Computed values

TPSS predicts that orthorhombic VScSi2 (space group No. 31) (remark: doubtful: it includes the strain energy of another functional's geometry) has a formation enthalpy of -0.64 eV/atom.